In2S3 (R-3c), (0001) surface by DFT (r2SCAN) => surface energy 0.24 J m-2
ordered Ta0.5Nb1.5Ni (Fmm2), (1 0 1) facet, treated as non-magnetic by DFT (r2SCAN) => surface energy 2.68 J m-2
kagome iron monogermanide, (0001) facet by DFT (r2SCAN) => surface energy 1.13 J m-2
Ir3Si2 (P-6m2), (11-24) facet by DFT (r2SCAN) => surface energy 0.55 J m-2
GeSb4Se4 (P-3m1), (11-23) facet by r2SCAN+rVV10 => surface energy 0.52 J m-2
MnFe5 (P4/mmm), (2 0 1) facet by DFT (r2SCAN) => surface energy 2.33 J m-2
Bi2O3 (P-3m1), (01-12) surface by DFT (r2SCAN) (remark: perhaps lowered by a distortion) => surface energy 0.22 J m-2
Sc2Ti2O7 (C2/m), (0 2 1) facet by DFT (r2SCAN) => surface energy 1.12 J m-2
BaSr2AlO4F (I4/mcm), (1 0 1) facet by DFT (r2SCAN) => surface energy 0.98 J m-2
Rb2KZn2F7 (I4/mmm), (0 0 1) facet by DFT (r2SCAN) => surface energy 0.16 J m-2
β-potassium silyl, (0 0 1) facet by DFT (r2SCAN) => surface energy 0.18 J m-2
ReCoBe (Imma), (031) surface by DFT (r2SCAN) => surface energy 3.16 J m-2
Y2Co2Al (Immm), (1 1 2) facet by DFT (r2SCAN) => surface energy 1.33 J m-2
TiGeO4 (Cmmm), (1 0 0) facet by DFT (r2SCAN) => surface energy 0.81 J m-2
orthorhombic CaZrO3 (Pnma), (010) surface by DFT (r2SCAN) => surface energy 1.30 J m-2
SrNi2GeAs (I4mm), (1 0 2) facet, treated as non-magnetic by DFT (PBEsol) => surface energy 1.01 J m-2